First-principles data

compound	system	functional	remark	min. W-W bond distance [Å]	length of the longest tungsten–tungsten bond [Å]	bond length between surface W and adsorbate O [Å]
adsorbate-free W (110) facet	surface W atom (bonded to 10 W, and to O of the adsorbate; level with the adsorbate-free surface's top heavy atom; one of 2 alike) beside reacted SOCl2 (split into S (on W), O (on W) and 2 × Cl (on W)), surface concentration Γ = 0.88 nm⁻²	r2SCAN+rVV10	other products may be lower	2.66	3.17	2.02